DFT results

HSE06 gives interstitial Mn in diamond cubic Si [Fd-3m] (charge 0, spin 3/2, about C3v symmetry, nucleus: Si with 4 Si at 2.36 to 2.42 Å and 1 Mn at 2.70 Å, 2.7 Å from the atom with the most spin, mean of 3 alike) a ∫(ρ↑ − ρ↓) dV over the atom's Voronoi cell of -0.022 electrons, a N_s↑ − N_s↓ in the atom's PAW sphere of 0.001 electrons and a d-projected spin magnetization within the atom's PAW sphere of -0.002 electrons.